Calculations on Ta on Mo's site beside a vacancy of S in free-standing monolayer 2H-MoS2 with rev-vdW-DF2 (remark: not checked against measurements) yield a binding energy (positive if they attract) (between neutral defects) of 0.08 eV.